Calculated properties

monoclinic Mg5AgAuZn5 in Pm, -1% biaxial strain in the (010) plane; PET-MAD-S 1.6 (machine-learned potential); cell volume per atom 18 A^3/atom